oxygen interstitial in an asymmetric Σ27 CSL boundary of fcc iridium, misorientation angle 35.4°, boundary planes (1 -4 1)/(-11 -4 5) (123 sites prescreened with a machine-learned potential, this one at rank 2 from the most stable, 1.06 solute atoms per square nanometre) was studied in RPBE (remark: not checked against measurements; the solute changed the boundary's structure), where its solute energy relative to that at its most favourable site in bulk Ir (negative values indicate a segregation tendency) equals -2.34 eV.